Calculations on an O vacancy holding two H (charge +1; as two H on metals; the missing O was bonded to 1 Ga and 3 Zn; nearest metals Zn at 1.8 Å, Zn at 1.9 Å, Zn at 2.6 Å, Ga at 3.1 Å and In at 3.4 Å) in amorphous InGaZnO4 with r²SCAN (remark: not checked against measurements; a learned potential made the glass; the structure isn't a minimum in HSE06; this form is never the stable one in HSE06) yield a standard deviation of the full EPR spectrum due to In, Ga and H hyperfine splittings of 16.0 mT, a standard deviation σ of the entire In, Ga and H hyperfine pattern in ESR after removing the nucleus with the largest contribution of 9.5 mT and a participation ratio P of the spin distribution (~170-atom cell, whole cell = 1) of 0.054. With ωB97X-D3(BJ), we obtain for the gas-phase AlF3···SiH2I2 adduct formed prior to ligand exchange to AlF2I and SiH2FI (total electron spin 0) a r(Si–F) for the bond made in the reaction of 2.83 Å and a Mayer bond order for the silicon–fluorine bond established in the course of the reaction of 0.06. Calculations on the gas-phase dissociative ionization e⁻ + iPrCpH → C8H11 (SMILES C[C](C)C1=CC=CC1) + H⁺ + 2 e⁻ (parent molecule: 1-isopropylcyclopentadiene) with PBE0-D3(BJ)//ωB97X-D3(BJ) yield a 0 K thermochemical limit for the reaction of 16.64 eV. Calculations on an M-phase (P21/c) Hf0.5Zr0.5O2 (001) film with 8 layers of metal ions and vacuum on both sides (Hf/Zr alternating plane by plane, after adsorption of 2 H2O per side per 27 Å² cell) with r²SCAN on r²SCAN+rVV10 geometries (remark: not checked against measurements) yield an energy above the monoclinic bulk (space group P21/c), with H2O referenced to the free molecule at 0 K of -18.5 meV per cation and a ΔE_bulk of the parent phase relative to the m-phase (P21/c) of 0.3 meV per cation.